Calculated properties

the aqueous cleavage of the Si-N bond of Si(NH2)3-NH2 (a cluster model of silicon nitride) by H3PO4 (2 further explicit waters, etchant at 1 mol/L, associative path) was studied in ωB97M-V/SMD//B3LYP-D4 (remark: this method missed its lab check), where its Gibbs energy change ΔG for forming the prereaction complex from the separated reactants at 25 °C equals -23.4 kJ mol⁻¹, its first transition-state free energy with respect to infinitely separated reactants (silicon–oxygen bond formation and hydrogen transfer, 25 °C) equals -4.1 kJ mol⁻¹, its ΔG(separated reactants → intermediate adduct) at 25 °C equals -86.4 kJ mol⁻¹, its Gibbs energy at 25 °C of the second transition state, where the silicon–nitrogen bond breaks, referenced to infinitely separated reactants equals -41.8 kJ mol⁻¹ and its Gibbs free energy of the product complex relative to the separated reactants at 25 °C equals -131.5 kJ mol⁻¹. Within r2SCAN molecular dynamics, one impact of a neutral 25 eV Ar atom on monolayer of WS2 (incident along the normal, aimed at a point 0.1 Å from the highest W atom, on a line that passes 1.77 Å from S at the top and 1.80 Å from S at the top, slab at 0 K, depths below the host's highest atom, negative above it) (remark: one trajectory, not a mean) is found to have an E_kin of the slab at 48.3 fs of 7.34 eV, an E_kin of the slab at 63.7 fs of 6.99 eV, an E_kin of the slab at 76.7 fs of 5.18 eV, an E_kin of the slab at 88.8 fs of 4.43 eV, an E_kin of the slab at 100.4 fs of 5.71 eV and an E_kin of the slab at 111.8 fs of 8.47 eV. Within r²SCAN, F-doped amorphous In-Zn-O (one F_O, In:Zn = 1:1) (first coordination shell of the O site before defect formation: Zn 1.95 Å, In 2.07 Å, Zn 2.08 Å, In 2.14 Å) (remark: a learned potential made the glass; not checked against measurements; one site in one model) is found to have a Fermi level, counted upwards from the conduction band minimum, at which the ion takes two electrons and parts into a neutral O vacancy and a distant ion (charge +1) of 0.80 eV. A gadolinium atom occupying an indium lattice site in Al1 As4 In3 (P-43m, #215) (chemically ordered alloy) was studied in DD-RSH-CAM, where its sole stable charge state equals 0.00 e. The etch step NF3(g) → 2 F (each on 1 Ti) + NF (on 1 O), with the surface's Ti-O and Ti-O parted (NF3 breaking its N-F bond) on bare anatase TiO2(001) (lateral cell area of 1.28 nm²) was studied in HSE06-D3(BJ)//r2SCAN+rVV10 (remark: not checked against measurements; the surface is metastable, as it has a lower form), where its intrinsic barrier from the adsorbed state equals 0.57 eV, its transition state energy with respect to the separated reactants equals 0.28 eV, its reverse reaction barrier equals 5.30 eV and its overall activation energy, taken as the largest climb from any state to a later one equals 0.57 eV. Within HISS, a silver atom occupying a silicon lattice site in α-quartz silicon dioxide (total spin moment of 1 μB in the -2 charge state and 0 μB in the -3 charge state, with a metastable structure in the -3 charge state) (remark: an unsure charge correction; this method missed its lab check) is found to have a triple acceptor level (−3/−2) above Ev of 7.04 eV and a triple acceptor level (−3/−2) below Ec of 1.94 eV. The band of the antisymmetric Si-N stretch of NH bonded to two Si (mixed with the bend of CH bonded to two C and Ru; one mode per cell) at the reacting site after the step Ru(chd)(CO)3 → Ru(chd)(CO)2* + CO (chd = 1,3-cyclohexadiene) on NH2/NH-terminated β-Si3N4(0001) (6.0 NH2 nm⁻², 6.0 NH nm⁻²) (lateral cell size 1.5 nm²) was studied in r2SCAN+rVV10 (remark: the product may have lower forms), where its average length of the bonds undergoing the stretching vibration equals 1.710 Å, its axial component of the bond's Cartesian interatomic force constant equals 20.4 eV/Å² and its fraction of the band's vibrational character from the assigned motion equals 37 %. An O atom (neighbours Ga at 1.87 Å (which has 4 O), Ga at 1.90 Å (4 O), Ga at 1.91 Å (4 O); 2.51 Å from the defect) at an O vacancy (charge 0; the missing O was bonded to 2 Ga and 1 Zn; nearest metals Ga at 1.6 Å, Zn at 1.8 Å, Ga at 2.3 Å, Ga at 2.5 Å and Zn at 3.4 Å) in amorphous oxide of Ga and Zn in the atomic ratio 2:1 was studied in LAK ΔSCF on r2SCAN geometries (remark: not checked against measurements; a learned potential made the glass), where its O 1s core-level binding energy shift relative to the O average in the defect-free film equals 0.85 eV. Within optB88-vdW on rev-vdW-DF2 geometries, an ordered monolayer of the phosphonic acid C6H7O3P (R-PO(OH)2 → RPO3* + H2, R = phenyl) on unmodified silver (111) (remark: this kind of calculation missed its lab check) is found to have a grafting density giving the lowest per-molecule energy (of 3.47, 3.97 and 4.63) of 3.47 molecules/nm². Within HSE06 on r2SCAN geometries, an O atom (bonded to 3 In; to 3 In and 1 Ga without the defect; 2.69 Å from the defect) at interstitial H (charge -1; as a hydroxyl; nearest metals Ga at 2.3 Å, In at 2.4 Å, Ga at 2.6 Å, In at 2.6 Å and In at 3.4 Å) in amorphous oxide of In and Ga in the atomic ratio 3:1 (remark: such values missed their lab check; a learned potential made the glass; it may ionize in a larger cell; metals trap two of the electrons, and in HSE06 such forms are almost never as stable as charge +1) is found to have a ¹⁷O quadrupole coupling constant (C_Q) of 6.28 MHz. An O atom (bonded to 3 Ga at 1.86 to 1.89 Å) in amorphous oxide of In and Ga in the atomic ratio 1:2 (sample 4, generated by quenching, no defect introduced) was studied in r²SCAN (remark: such values missed their lab check; a learned potential made the glass), where its ¹⁷O quadrupole coupling constant (C_Q) equals 7.08 MHz and its asymmetry parameter η of the electric field gradient tensor equals 0.34. Within GGA-PBEsol, migration of the O_N–v_N pair in c-boron nitride (path: the lowest for long-range travel, charge +2) (remark: the pair may not be bound; not checked against measurements) is found to have a migration energy of 6.78 eV. F interstitial defect in amorphous InGaZnO4 (site average) was studied in HISS + transition-state theory with r2SCAN prefactors (remark: a learned potential made the glass; not checked against measurements; a lower hop is often missed; one hop doesn't show how mobile it is), where its lg of the lowest-barrier F migration-hop rate in s⁻¹, charge -1, at 100 °C equals -2.9, its lg of the lowest-barrier F migration-hop rate in s⁻¹, charge -1, at 250 °C equals 1.6 and its lg of the lowest-barrier F migration-hop rate in s⁻¹, charge -1, at 400 °C equals 4.0. The recoil ejection of W from the surface of bare (100) face of W (PKA: outermost W, 9 W-W bonds to the surface, recoil energy 13.4 eV at polar angle 25° from the outward normal, random unblocked azimuth, 0.80 nm² cell, 0 K, single MD trajectory) was studied in r2SCAN molecular dynamics, where its kinetic energy of W along the surface normal at t = 17.44 fs equals 9.68 eV, its kinetic energy of W along the surface normal at t = 32.99 fs equals 8.06 eV, its kinetic energy of W along the surface normal at t = 49.53 fs equals 6.63 eV, its kinetic energy of W along the surface normal at t = 70 fs equals 5.11 eV, its kinetic energy of W along the surface normal at t = 94.9 fs equals 3.69 eV and its kinetic energy of W along the surface normal at t = 121.36 fs equals 2.64 eV. Within DD-r2SCAN, Ca on La's site next to N on O's site in rhombohedral LaAlO3 (R-3c) (in its lowest form at each charge) (remark: rough, as the host's stress is far from linear; depends on the cell's size; not checked against measurements) is found to have a V_rel (q = +4, EF = VBM) of 12.2 Å^3, a relaxation volume in charge state +4 with the Fermi level at the conduction band minimum of 6.9 Å^3, a sensitivity of the defect formation energy to biaxial tensile strain in the (001) plane, charge state +4, electron chemical potential at the VBM of -232 meV/%, a strain derivative of the defect formation energy for uniaxial stress along [100] (tensile strain positive), charge state +4, EF at the VBM, minimum over defect orientations of -161 meV/% and a strain coefficient of the formation energy (tension positive) for uniaxial loading along [100] with free lateral relaxation, most positive over orientations, charge +4, Fermi level at EV of 127 meV/%. Within r²SCAN, an added B atom in a-Cu50Ta50 (inserted into the largest voids, then relaxed, average over sites) (remark: a learned potential made the glass) is found to have a Bader charge of B at the transition state of the easiest hop of -0.98 e, a volume enclosed by the zero-flux surfaces around B at the lowest-barrier hop's saddle point of 10.3 Å^3, a μ(B) at the saddle point, lowest-barrier hop of 0 μB and a dNN(B) at the saddle point of the lowest-barrier hop of 2.03 Å.